First-principles data

Compound  Space group  Theory  Result
Fe6IrGe  P4/mmm  r²SCAN  log moment slope with log volume 0.65; hydrostatic bulk modulus 166 GPa
hexagonal La2Pd6Sb3  No. 189  r²SCAN  formation energy -0.81 eV/atom
LiPdIrF6  P-31c  r2SCAN shifted to the HSE06 gap  refractive index at long wavelengths 2.00; electronic permittivity 3.99; refractive index at 589 nm 2.44; birefringence at long wavelengths 0.039; birefringence at 589 nm 0.113; onset of direct absorption at 1 per μm 2.54 eV
triclinic C26H16N8O4  No. 2  r2SCAN+rVV10  calculated band gap 1.58 eV